DFT results

[HSE06 on r²SCAN geometries] am-InGaZnO4, O atom (bonded to 2 In and 1 Ga; 2.56 Å from the defect) at interstitial H (charge +1; as a hydroxyl; nearest metals Ga at 2.6 Å, In at 2.7 Å, In at 2.7 Å, Ga at 3.0 Å and Zn at 3.4 Å) (remark: such values missed their lab check; a learned potential made the glass; includes a lasting rearrangement of the glass): quadrupole coupling C_Q of ¹⁷O = 4.49 MHz
[TASK] near-interface hydrogen interstitial in a-Al2O3/ML-WSe2, 4.8 Å deep in the amorphous Al2O3 measured from interface #1, number of bonds: 1 to O for charge +1 e, 2 to Al for charge -1 e (remark: one site in one model; shallow levels aren't counted; includes a wider rearrangement of the stack; its depth differs with its charge): stable charge with the Fermi level at the VBM of monolayer WSe2 = 1 e, stable charge with the Fermi level at the CBM of monolayer WSe2 = -1 e
[PBEsol ΔSCF on r²SCAN+rVV10 geometries] amorphous Al2O3 surface with OH at an areal density of 7.2 nm⁻², C atom (in a molecule with no bond to the surface; bonded to H, 2 C and Hf; one of 10 alike) of intact adsorbed HfCp2Me2, θ = 0.90 nm⁻² (remark: not checked against measurements; one small patch, and a learned potential made the glass; the surface is metastable, as it has a lower form): core-level C 1s binding-energy shift (relative to C bonded to H, 2 C and Hf in gaseous HfCp2Me2) = -0.92 eV
[HSE] w-aluminum nitride, Hf atom occupying an Al lattice site next to an Al vacancy defect, charge 0, spin 1, about Cs symmetry, nucleus: Al with 4 N at 1.87 to 1.89 Å, 1.87 Å from the atom with the most spin, mean of 2 alike, the higher in isotropic coupling's size of 2 such (remark: the isotropic part lacks core polarization): isotropic ²⁷Al hyperfine coupling a = -14.9 MHz, axial ²⁷Al hyperfine coupling b (A∥ = a + 2b) = 0.56 MHz
[TASK on r²SCAN geometries] MgZnO2 in space group Pmc2₁ with 3.12% Hf substitution on the Mg sublattice, 6.6×10²⁰ cm⁻³, ordered alloy supercell, periodic charge-neutral doping, pristine r2SCAN lattice constants, SOC not included (remark: not checked against measurements): band velocity relative to the undoped band's (corrected for the array's band folding, at the Fermi surface) = 1.01, spectral weight kept by the unfolded band (at the Fermi surface) = 94 %, share of the band on Hf (at the Fermi surface) = 1.0 %, share of the band on the replaced atom before doping (at the Fermi surface) = 0.2 %
[DD-r²SCAN + one-dimensional multiphonon theory with HSE06 coupling] zincite (zinc oxide), Os atom occupying a Zn lattice site, M_tot = 1 μ_B at q = +3, M_tot = 0 μ_B at q = +2 (remark: from an extrapolated curve; other routes probably dominate; the repulsion is overstated; such values missed their lab check badly, and real capture can be far faster): direct multiphonon capture cross-section at 300 K (hole capture at charge +2) = 3.4e-23 cm²
[rev-vdW-DF2] bare Ru(0001), band of the antisymmetric C-H stretch of CH3 bonded to Si (3 modes per cell) at the reacting site after the step SiMe3* → SiMe2* + Me* (earlier: SiMe3(NMe2) dissociates at its bond to NMe2), 1.0 nm² cell (remark: such values missed their lab check in r2SCAN+rVV10; the product may have lower forms): harmonic wavenumber (intensity-weighted mean) = 3006 cm-1
[HSE06 on r²SCAN geometries] amorphous In-Ga-Zn oxide (In:Ga:Zn = 1:2:1), Ga atom (bonded to 4 O; 3.93 Å from the defect) at interstitial H (charge -1; as a hydroxyl; nearest metals Zn at 2.5 Å, Ga at 2.5 Å, Ga at 2.6 Å, Zn at 2.9 Å and Ga at 3.1 Å) (remark: such values missed their lab check; a learned potential made the glass; it may ionize in a larger cell; metals trap two of the electrons, and in HSE06 such forms are almost never as stable as charge +1; includes a lasting rearrangement of the glass): quadrupole coupling C_Q of ⁷¹Ga = 19.2 MHz